Q: What does optB86b-vdW give for TaAgGa2 (P4/mmm) (remark: doubtful)?
A: The avg. Fermi velocity vF is 6.039 10⁵ m/s.

Task: estimate the HSE06 hybrid DFT result for NiAs-type TiS.
Answer: avg. Fermi velocity vF 3.254 10⁵ m/s

Task: estimate the LDA (VWN) result for alpha-Ta2C (sheared by +3.6% between the [11-20] and [1-100] axes) (remark: doubtful).
Answer: avg. Fermi velocity vF 3.874 10⁵ m/s

Task: estimate the vdW-DF-cx result for ZnRh2In (Fm-3m) (remark: doubtful).
Answer: avg. Fermi velocity vF 6.622 10⁵ m/s

Q: What does r2SCAN+SOC give for BaCuAs2 (R-3m) (remark: doubtful)?
A: The avg. Fermi velocity vF is 4.950 10⁵ m/s.

Task: estimate the HSE06 hybrid DFT result for GaSc2Au (Fm-3m) (remark: doubtful).
Answer: avg. Fermi velocity vF 5.388 10⁵ m/s

Q: What does HSE06 hybrid DFT give for Mn3Co (Pm-3m) (remark: doubtful)?
A: The avg. Fermi velocity vF is 5.312 10⁵ m/s.

Q: What does r2SCAN meta-GGA give for NiAu3 (P4/mmm) (remark: doubtful)?
A: The avg. Fermi velocity vF is 4.597 10⁵ m/s.

Q: What does MS-PBEl give for InGa2Sn (Fm-3m)?
A: The avg. Fermi velocity vF is 13.22 10⁵ m/s.

Q: What does DFT-LDA give for NiAs-type ScTe (remark: doubtful)?
A: The avg. Fermi velocity vF is 3.174 10⁵ m/s.

Q: What does r2SCAN meta-GGA give for Nb2PtNi (P4/mmm) (remark: doubtful)?
A: The avg. Fermi velocity vF is 4.672 10⁵ m/s.

Q: What does rSCAN give for Ag3In (P-6m2) (remark: doubtful)?
A: The avg. Fermi velocity vF is 11.66 10⁵ m/s.

Task: estimate the HSE06 hybrid DFT result for Ag2SiSn (P4/mmm) (remark: doubtful).
Answer: avg. Fermi velocity vF 11.50 10⁵ m/s

Task: estimate the r2SCAN meta-GGA result for MoGeO2 (R-3m) (ε_[11-20] = -2%, uniaxial).
Answer: avg. Fermi velocity vF 6.471 10⁵ m/s, elastic strain energy 2.633 meV atom⁻¹ and stress along the uniaxial loading direction (positive for tension) -4.286 GPa

Task: estimate the DFT-LDA result for MgScCuPt (P4mm) (remark: doubtful).
Answer: avg. Fermi velocity vF 5.506 10⁵ m/s

Task: estimate the HSE06 hybrid DFT result for NbAgGa2 (P4/mmm) (remark: doubtful).
Answer: avg. Fermi velocity vF 7.404 10⁵ m/s

Q: What does DFT-LDA give for L12 Ti3Al (Pm-3m) (remark: doubtful)?
A: The avg. Fermi velocity vF is 1.899 10⁵ m/s.

Task: estimate the r2SCAN meta-GGA result for LaGa2Sb (P4/mmm) (remark: doubtful).
Answer: avg. Fermi velocity vF 6.289 10⁵ m/s

Task: estimate the LDA (VWN) result for TaRuNiCu (Pmmm) (at the lattice parameters of TaRuPtCu) (remark: doubtful).
Answer: avg. Fermi velocity vF 3.448 10⁵ m/s

Q: What does HSE06 hybrid DFT give for YPd (Cmcm) (remark: doubtful)?
A: The avg. Fermi velocity vF is 5.571 10⁵ m/s.

Q: What does r2SCAN meta-GGA give for Ca2PdRh (Fm-3m) (remark: doubtful)?
A: The avg. Fermi velocity vF is 7.525 10⁵ m/s.

Q: What does HSE06 hybrid DFT give for CdLaAuGa (F-43m) (remark: doubtful)?
A: The avg. Fermi velocity vF is 8.850 10⁵ m/s.

Q: What does HSE06 hybrid DFT give for Pt2CdGa (P4/mmm) (remark: doubtful)?
A: The avg. Fermi velocity vF is 10.52 10⁵ m/s.

Task: estimate the HSE12s result for AuAs (P-3m1) (remark: doubtful).
Answer: avg. Fermi velocity vF 9.234 10⁵ m/s

Q: What does HSE12s give for Pt2InGa (P4/mmm) (remark: doubtful)?
A: The avg. Fermi velocity vF is 9.083 10⁵ m/s.

Q: What does rev-vdW-DF2 give for Zn2PtAg (P4/mmm) (remark: doubtful)?
A: The avg. Fermi velocity vF is 10.44 10⁵ m/s.

Q: What does DFT (PBEsol) give for Ti3Sn (Pm-3m) (remark: doubtful)?
A: The avg. Fermi velocity vF is 1.914 10⁵ m/s.

Q: What does r2SCAN meta-GGA give for TiPd (P4/nmm) (remark: doubtful)?
A: The avg. Fermi velocity vF is 2.335 10⁵ m/s.

Task: estimate the WC result for Ag3Al (Pmm2) (remark: doubtful).
Answer: avg. Fermi velocity vF 9.270 10⁵ m/s

Task: estimate the DFT (PBEsol) result for Zr2PdGa (P4/mmm) (remark: doubtful).
Answer: avg. Fermi velocity vF 3.408 10⁵ m/s

Q: What does optB86b-vdW give for PtRhIn2 (P4/mmm) (remark: doubtful)?
A: The avg. Fermi velocity vF is 6.098 10⁵ m/s.

Q: What does DFT (PBEsol) give for CsCl-type FeSi ((110) biaxial strain, ε = +2%) (remark: doubtful)?
A: The avg. Fermi velocity vF is 1.563 10⁵ m/s.